Computed values

c-boron nitride, Br(i) diffusion, path: the lowest for long-range travel, charge +1; r2SCAN (remark: a rival form or path lies close; not checked against measurements); diffusion barrier at -1.5% volume change under isotropic (hydrostatic) strain: 5.800 eV; diffusion barrier at +1.5% volume change under isotropic (hydrostatic) strain: 5.733 eV; activation energy for migration in the most favorable orientation, (001) biaxial strain of -2%: 6.272 eV; activation energy for migration in the most favorable orientation, (001) biaxial strain of +2%: 5.590 eV; migration energy at -1% strain under uniaxial stress along [110], most favorable orientation: 5.753 eV; migration energy at +1% strain under uniaxial stress along [110], most favorable orientation: 5.735 eV
rutile GeO2 in P42/mnm, interstitial Ti, in the growth that favours it most, with chemical potentials relative to the elements of -4.55 eV for Ti; r2SCAN with HSE06 band edges (remark: a lower state may be missing; not checked against measurements); formation energy E_f of the defect with charge +2 for a Fermi level at the top of the valence band: -0.03 eV
HfSiO4 in I41/amd, Al on Si's site next to Al on Si's site, charge 0, atom: O with 1 O at 1.49 Å, 1 Al at 1.85 Å and 1 Hf at 2.12 Å, 1.9 Å from the defect; HSE06 ΔSCF on r2SCAN geometries (remark: such values missed their lab check); O 1s core-level shift relative to the perfect crystal: 2.69 eV
an O vacancy in amorphous In-Ga-Mg oxide (In:Ga:Mg = 1:1:1), mean over sites; r2SCAN (remark: a learned potential made the glass; not checked against measurements; the RPA puts such levels lower in energy; at some sites another trap is over 1 eV lower); E_CBM - E(2+/0): 0.13 eV; depth of the ε(+2/0) transition level below the CBM, after any downhill hop at each charge: 0.02 eV; +2/0 charge transition level below the conduction-band edge, without any site change between charge states: 0.27 eV
vacancy-compensated Er-doped Pca2₁ ZrO2, Er on 6.25% of cation sites and vacancies on 1.56% of O sites, (111) film, ε_xx = ε_yy = 0%, single SQS cell (Zr30Er2O63); r2SCAN+rVV10; average bond length of O: 2.147 Å
Cu(dmap)2* to Cu(CH3N(CH3)CH2CH(CH2)O)(dmap)* + H* step on Al-terminated θ-CuAl2(001) at a C2H5 precoverage of 5.5 per nm², 1.83 nm² cell, dmap: 1-dimethylamino-2-propoxide; RPBE//rev-vdW-DF2 (remark: the surface itself rearranges; the layer rearranges into a higher form than its reference, and a lower one may exist; an adsorbed state may be short-lived; it may split as it lands; the reactant is unbound in this method, so this means little); activation energy (E_a) relative to the adsorbed reactant state: 1.50 eV
monoclinic zirconium(IV) oxide, Ge(Zr)–Y(Zr), charge 0, spin 1/2, about C1 symmetry, nucleus: O with 3 Zr at 2.12 to 2.18 Å and 1 O at 2.20 Å, with the most spin; HSE06 (remark: a lower, rearranged state exists); smallest-magnitude principal value of the ¹⁷O hyperfine tensor: 20.8 MHz; ¹⁷O principal hyperfine coupling constant (middle by magnitude): 21.0 MHz; ¹⁷O principal hyperfine coupling constant (largest in magnitude): -235 MHz; core contribution to the ¹⁷O Fermi contact term: 73.3 MHz
wurtzite CdS in P63mc, interstitial K, with chemical potentials relative to the elements of 0 eV for K; r2SCAN+rVV10 with HSE06 band edges (remark: a lower state may be missing; not checked against measurements); formation energy E_f of the defect with charge +1 for a Fermi level at the top of the valence band: -1.95 eV; defect formation energy at mid-gap: -0.83 eV
Si(100)-(2×1), with one F on each dimer atom, one impact of a neutral 15 eV Ar atom, incident along the normal, aimed at a point 0.1 Å from the middle of the widest gap between the top atoms, on a line that passes 1.89 Å from Si 1.2 Å below the top and 0.15 Å from Si 2.5 Å below the top, slab at 0 K, depths below the host's highest atom, negative above it; r2SCAN molecular dynamics (remark: one trajectory, not a mean); lattice kinetic energy of the slab at time 518.6 fs: 2.83 eV
GaAl7N8 in Cm, Sc on Al's site, an ordered alloy, on the 2a site with 4 N neighbours at a mean 1.90 Å; DD-RSH-CAM (remark: less sure for a partly filled d or f shell); E(+/0) - E_VBM: 0.23 eV; E_CBM - E(+/0): 5.76 eV
one Si atom adsorbed on the bare (0001) surface of α-Al2O3; rev-vdW-DF2 (remark: not checked against measurements); E_b of the adatom relative to the free atom (negative = bound): -2.600 eV
polar orthorhombic (Pca21) ZrO2 with Mg on 6.25% of the cation sites and Mo on 6.25% of the cation sites, stress-free, one quasi-random Zr28Mg2Mo2O64 cell, single domain, axis 1 the long one and 3 along the polarization as counted from fluorite; HSE06 (remark: not checked against measurements); piezoelectric stress coefficient e33: -1.99 C m⁻²; piezoelectric stress coefficient e31: -3.15 C m⁻²; piezoelectric stress coefficient e32: -2.32 C m⁻²; piezoelectric stress coefficient e15: -0.46 C m⁻²; piezoelectric stress coefficient e24: 0.54 C m⁻²
the aqueous cleavage of the W-N bond of WO2(OH)-NHWO2OH (a cluster model of the oxidised surface of a nitride of W) by HF, 3 further explicit waters, etchant at 1 mol/L, a path on which the metal first binds the new group; r2SCAN-D4/SMD//B3LYP-D4 (remark: this method missed its lab check; in ωB97M-V/SMD it lies below a neighboring minimum, so is no barrier from that side; includes the metal's uptake of water; the metal may hold too few waters; forms with a further bridge, which can be much lower, were left out); Gibbs energy of the W–N cleavage/H-transfer transition state TS2 at 25 °C relative to the reactants at infinite separation: -36.9 kJ/mol
amorphous oxide with a metal composition of In:Ga:Zn = 2:3:1, O atom (neighbours Ga at 1.81 Å (which has 4 O), In at 2.11 Å (5 O), In at 2.18 Å (5 O)), quenched sample no. 7, free of defects, convolved with a 1 eV broadening function, energies calibrated on the observed peak of ZnO; r2SCAN with a full core hole (remark: not checked against measurements; a learned potential made the glass); maximum cross-section σ_max of the 1st of 3 O K-edge absorption peaks: 1.02 Mb; maximum cross-section σ_max of O K-edge absorption peak 2 of 3: 0.80 Mb; maximum cross-section of the 3rd of 3 peaks in the O K-edge absorption spectrum: 0.37 Mb
bare Si0.5Ge0.5(100), with buckled dimers (p(2×2)), Ru atom (in O3Ru; bonded to 3 O, and to Si and 2 Ge of the surface) of reacted RuO4 (split into ORu (on Ge and Si), 2 × O (on Ge and Si) and O (on Si)), coverage 0.82 per nm²; r2SCAN ΔSCF on r2SCAN+rVV10 geometries (remark: not checked against measurements; one random arrangement of the alloy; other products may be lower; less sure for a transition metal in a compound); Ru 3d5/2 BE shift from Ru with 4 bonded O neighbors in RuO4 vapor: -11.04 eV; initial-state contribution to the Ru 3d5/2 core-level shift relative to Ru bonded to 4 O in gas-phase RuO4: -7.36 eV; screening contribution to the Ru 3d5/2 binding energy shift with respect to Ru bound to 4 O atoms in gaseous RuO4: -3.68 eV
regular silicon–oxygen bond near the interface of SiO2 on Si0.5Ge0.5(001) strained to silicon, 0.6 Å into the Si0.5Ge0.5 from interface 1, total charge 0, reaction: Si-O + H2O → Si-OH + H-O; r2SCAN (remark: one path at one site in one model; not checked against measurements); energy change from the isolated neutral site and gaseous H2O to the initial state: -0.06 eV; energy of the transition state with respect to the neutral site plus free H2O: 1.57 eV; FS energy referenced to the separated reactants, neutral site and gas-phase H2O: 1.02 eV